First-principles data

r2SCAN gives a (100)-oriented surface of ordered BaZr0.75Ti0.25O3 in P4/mmm a surface energy of 1.12 J m-2. r2SCAN predicts that the (2-1-16) surface of ZnIrF6 in R-3 has a surface energy of 0.50 J m-2. r2SCAN+rVV10 gives a (001)-oriented surface of ordered Hf0.5Zr0.5S3 in Pm a surface energy of 0.17 J m-2. r2SCAN gives the (100) surface of Rh6In2Si in Fm-3m a surface energy of 1.64 J m-2. PBEsol predicts that a (103)-oriented surface of SrRh2P2 in I4/mmm has a surface energy of 0.90 J m-2. r2SCAN gives a (0001)-oriented surface of RhTi3S6 in R-3 a surface energy of 0.63 J m-2. r2SCAN predicts that a (0001)-oriented surface of Ca3TmRh8 in R3m has a surface energy of 1.52 J m-2. r2SCAN predicts that the (131) surface of PrMgGa3 in Cmcm has a surface energy of 0.96 J m-2. r2SCAN+rVV10 predicts that a (011)-oriented surface of Na4PbBi3 in Pmma (remark: perhaps lowered by a distortion) has a surface energy of 0.40 J m-2. r2SCAN+rVV10 predicts that the (041) surface of CsNdZnTe3 in Cmcm has a surface energy of 0.39 J m-2. r2SCAN+rVV10 predicts that a (111)-oriented surface of La3MgO in Pm-3m has a surface energy of 1.10 J m-2. r2SCAN+rVV10 gives a (20-1)-oriented surface of Bi2ScS4Br in C2/m a surface energy of 0.37 J m-2. r2SCAN predicts that a (0001)-oriented surface of Ac6OsO12 in R-3 has a surface energy of 0.66 J m-2. r2SCAN predicts that a (331)-oriented surface of lanthanum hafnium oxide pyrochlore has a surface energy of 1.33 J m-2. r2SCAN predicts that a (110)-oriented surface of LiPrSb in P4/nmm has a surface energy of 0.82 J m-2. r2SCAN gives the (010) surface of orthorhombic BaCl2 in Pnma a surface energy of 0.33 J m-2.